| crystal | space group | system | method | result |
|---|---|---|---|---|
| YO(311) surface | Fm-3m, no. 225 | - | r2SCAN+rVV10 | work function 2.92 eV |
| Al4Ni2CaSi3 | P-3m1, no. 164 | - | DFT-r2SCAN | volume 16.8 Å³ per atom |
| LaPdAs | P63/mmc | - | DFT-HSE06 | calculated band gap 0.00 eV |
| Pd2Pt7Te8 | R3m | (0001) surface | r2SCAN+rVV10 | surface energy 0.51 J/m² |
| Zn3S2F2 | Cm, no. 8 | - | DFT-r2SCAN | calculated band gap 2.72 eV |
| Ba3MgSb2O9 | P63/mmc | - | DFT-r2SCAN | density 6.36 g/cm³; energy above competing phases -65 meV/atom; cohesive energy 5.10 eV/atom |
| Zr4Hg2BiN3 | P-3m1, no. 164 | - | DFT-r2SCAN | net magnetic moment 0.00 μB per atom |
| Be2SrN2 | I4/mcm, no. 140 | - | DFT-r2SCAN | calculated band gap 2.34 eV |
| PbAuNp | F-43m, no. 216 | - | DFT-r2SCAN | formation energy -0.54 eV per atom |
| Pb5Ba3(100) surface | Cmcm, no. 63 | - | DFT-PBE | work function 2.51 eV |
| LiRbSe | P4/nmm, no. 129 | - | DFT-HSE06 | calculated band gap 3.37 eV |
| mixed H/Sb-terminated Si(111) (H:Sb = 2:1) | - | - | DFT-PBEsol | grafting energy -0.271 eV per site |